Computed values

At the DFT (r2SCAN) level, K₂MgO₆Se₂ (R3̄m) shows an energy separation between the two highest valence bands of 0.20 eV. At the DFT (r2SCAN) level, chalcopyrite silver aluminium sulfide (I4̄2d) shows an energy separation between the two highest valence bands of 0.24 eV. According to r2SCAN+rVV10, KCdGeP2 (P-1) has an energy separation between the two highest valence bands of 0.30 eV. According to r2SCAN+rVV10, Na2SrMgBi2 (Pmc21) has an energy separation between the two highest valence bands of 0.03 eV. According to r2SCAN+rVV10, rock-salt PbTe (Fm-3m) has an energy separation between the two highest valence bands of 0.87 eV. At the r2SCAN+rVV10 level, C₁₃H₁₀ClNO (P1̄) shows an energy separation between the two highest valence bands of 0.00 eV. According to DFT (r2SCAN), O₆SbSmSr₂ (P2₁/c) has an energy separation between the two highest valence bands of 0.00 eV. At the r2SCAN+rVV10 level, C12H22N4 (P-1) shows an energy separation between the two highest valence bands of 0.92 eV. At the r2SCAN+rVV10 level, K4IBr2Cl (Imma) shows an energy separation between the two highest valence bands of 0.09 eV. According to DFT (r2SCAN), SrCd3Ti4O12 (Im-3) has an energy separation between the two highest valence bands of 0.00 eV. According to DFT (r2SCAN), PrY₃S₆ (praseodymium yttrium sulfide) (P2₁/m) has an energy separation between the two highest valence bands of 0.34 eV. At the DFT (r2SCAN) level, potassium tetrathionate (Cc) shows an energy separation between the two highest valence bands of 0.00 eV.